First-principles data

Q: What does r2SCAN give for Ca3Cu2O5 (Immm, No. 71)?
A: The F_vib including zero-point energy at 50 K is 56 meV/atom, the F_vib including zero-point energy at 100 K is 54 meV/atom, the F_vib including zero-point energy at 200 K is 45 meV/atom, the F_vib including zero-point energy at 298 K is 27 meV/atom, the F_vib including zero-point energy at 600 K is -65 meV/atom and the F_vib including zero-point energy at 1000 K is -245 meV/atom.

Task: estimate the r2SCAN result for LaMgSi2 (I41/amd, No. 141).
Answer: rms displacement of La along c at 298 K 0.072 angstrom, rms displacement of La perpendicular to c at 298 K 0.076 angstrom, rms displacement of Mg along c at 298 K 0.093 angstrom, rms displacement of Mg perpendicular to c at 298 K 0.098 angstrom, rms displacement of Si along c at 298 K 0.072 angstrom and rms displacement of Si perpendicular to c at 298 K 0.088 angstrom

Task: estimate the r²SCAN and PBEsol+U result for PdAlCr4S8 (I-4m2, No. 119) (remark: signs depend on the cell's orientation).
Answer: piezoelectric matrix element e15 (stress-charge form) -0.17 C/m² and piezoelectric matrix element e31 (stress-charge form) 0.17 C/m²

Task: estimate the r2SCAN result for CaLaNS (R3m, No. 160) (remark: signs depend on the cell's orientation).
Answer: lattice contribution to the linear electro-optic coefficient r22 -2.14 pm/V, lattice contribution to the linear electro-optic coefficient r33 -3.10 pm/V, lattice contribution to the linear electro-optic coefficient r13 -1.75 pm/V and lattice contribution to the linear electro-optic coefficient r51 -1.10 pm/V